SevenNet-0+D3(BJ) (machine-learned potential) run on ordered Ag2AuTa0.5Nb0.5S4 (space group P-4m2), -1% biaxial strain parallel to (001) finished: lowest zone-centre optic mode frequency (negative when imaginary) = -34.39 cm⁻¹
DFT (LDA) run on ellisite (Tl3AsS3) (space group R3m) finished: computed VBM–CBM gap = 0.42 eV
DFT-PBEsol run on ordered ZrMoAl0.75Ga0.25 (space group Amm2), -2.4% biaxial strain parallel to (001) finished: average volume per atom = 17.2 Å³ per atom
hybrid DFT (HSE06) run on zinc blende CdS, [001], [110] shear strain component = +2.25% finished: computed VBM–CBM gap = 2.09 eV; vs experiment: unstrained CdS (sphalerite, F-43m): band gap 2.42 eV (298 K)
HISS run on ordered Hg0.75Zn0.25S0.75Te0.25 (space group R3m) finished: average volume per atom = 26.0 Å³ per atom
hybrid DFT (HSE06) run on Ca2AuZn2 (space group Immm) finished: density of electronic states g(E) within roughly 0.2 eV on either side of the Fermi level = 0.495 states/eV per atom, arithmetic mean of the Voigt and Reuss shear moduli = 24.42 GPa, Young's modulus (Voigt–Reuss–Hill average) = 62.31 GPa, Hill-averaged Poisson ratio = 0.276, polycrystalline longitudinal elastic wave velocity v_l = 3.682 km s⁻¹, transverse sound velocity v_t of the polycrystalline aggregate = 2.050 km s⁻¹
DFT-PBEsol run on K2AgRhH6 (space group P-3m1) finished: elastic modulus C33 = 143.5 GPa, elastic modulus C44 = 3.28 GPa, Hill-averaged Poisson ratio = 0.286
TASK run on KCdPO4 (space group I-4) finished: computed smallest valence-to-conduction band gap at the same k-point = 5.876 eV
DFT-PBEsol run on La4Cu3Ge (space group Pmm2), +1.6% biaxial strain parallel to (001) finished: average volume per atom = 24.2 Å³ per atom
MS2 run on CaCuGeSi2 (space group I4mm) finished: formation energy from the elements = -0.15 eV/atom
DFT-PBEsol run on Ca2LaLu (space group P4mm) (remark: doubtful) finished: electron-phonon resistivity at 300 K = 106.4 μΩ·cm
hybrid DFT (HSE06) run on Cs2Sb2SeTe3 (space group P1) finished: computed VBM–CBM gap = 1.84 eV
TASK run on Al3As2Sb (space group P63mc) finished: computed smallest valence-to-conduction band gap at the same k-point = 1.965 eV
rSCAN run on Al2GeSe (space group I-42d) (remark: doubtful: it includes the strain energy of another functional's geometry) finished: formation energy from the elements = -0.45 eV/atom
DFT-PBEsol run on GeSe2 (space group P41212) finished: average volume per atom = 26.2 Å³ per atom
HSE06+BSE run on SrLa2TiO6 (space group C2/m) (remark: doubtful) finished: binding energy E_b of the lowest-energy direct exciton = 0.759 eV, excitation energy of the lowest-lying bright excitonic state = 4.393 eV, refractive index at 589 nm including excitonic effects = 2.235
DFT-PBEsol run on BaBiSbO6 (space group P312) finished: transverse sound velocity v_t of the polycrystalline aggregate = 2.366 km s⁻¹, θ_D from the mean sound velocity = 309.5 K
DFT (r2SCAN) run on SrPtZn2Si (space group I4mm) finished: electron-phonon resistivity at 300 K = 16.0 μΩ·cm
HISS run on Cs4RbCuO2Te (space group P4/mmm), [110], [001] shear strain component = +2.25% (remark: without LO-TO splitting) finished: maximum zone-center phonon frequency (no LO-TO splitting) = 622 cm⁻¹
r2SCAN+D3(BJ) run on TiF (space group R-3m), -1% biaxial strain in the (0001) plane (remark: without LO-TO splitting) finished: maximum zone-center phonon frequency (no LO-TO splitting) = 548 cm⁻¹
DFT-PBEsol run on Pb2TiSnO6 (space group P4mm) finished: lowest zone-centre optic mode frequency (negative when imaginary) = -90.28 cm⁻¹, orientationally averaged electronic relative permittivity ε_r,∞ = 6.769, n_∞ (orientational average) = 2.602, birefringence (n_e − n_o) = -0.075
DFT-PBEsol run on ScRh2CuB (space group P4/mmm) (remark: without LO-TO splitting) finished: maximum zone-center phonon frequency (no LO-TO splitting) = 628 cm⁻¹
PET-MAD-S 1.6 (machine-learned potential) run on NbPtZn (space group P-6m2) finished: formation energy from the elements = -0.58 eV/atom
r2SCAN+rVV10 run on ordered Fe2Sb0.5As0.5 (space group Imma) finished: magnetic moment per atom = 1.81 μB/atom
MACE-MPA-0+D3(BJ) (machine-learned potential) run on VIn3O4Cl4 (space group Fmm2) finished: arithmetic mean of the Voigt and Reuss shear moduli = 18.52 GPa, Young's modulus (Voigt–Reuss–Hill average) = 44.39 GPa, Hill-averaged Poisson ratio = 0.198
DFT-PBEsol run on ZnGdPtGe2 (space group I-4m2) finished: formation energy from the elements = -0.72 eV/atom
r2SCAN+D3(BJ) run on TaZr2S6 (space group P-3m1) finished: crystallographic density D_x = 4.764 g/cc, average nearest-neighbour interatomic distance = 2.530 Å, unit-cell parameter a = 3.568 Å, cell length c = 17.57 Å, average nearest-neighbor distance at the 3-coordinate S site = 2.530 Å
DFT (r2SCAN) run on AgCuSb2 (space group Amm2) finished: electron-phonon resistivity at 300 K = 20.8 μΩ·cm
TASK run on Ba2Ge (space group Fm-3m) finished: computed smallest valence-to-conduction band gap at the same k-point = 0.655 eV
r2SCAN+rVV10 run on CrGa2S4 (space group P-3m1), +1.5% biaxial strain in the (0001) plane, other dimensions held finished: magnetic moment per atom = 0.55 μB/atom
DFT (r2SCAN) run on Rb2SICl3Br2 (space group Fmm2), at the lattice parameters of Cs2SICl3Br2 (remark: without LO-TO splitting) finished: maximum zone-center phonon frequency (no LO-TO splitting) = 312 cm⁻¹
EAM (force field) run on TiAg2 (space group P4/nmm) finished: average volume per atom = 17.5 Å³ per atom